- bare α-Al2O3(0001), surface Al atom (bonded to 3 O, and to N of the adsorbate; 0.3 Å above the adsorbate-free surface's top heavy atom) beside intact adsorbed NMe3, coverage 0.73 per nm²: PBEsol ΔSCF on r2SCAN+rVV10 geometries Al 2p3/2 binding energy shift relative to the substrate peak -0.45 eV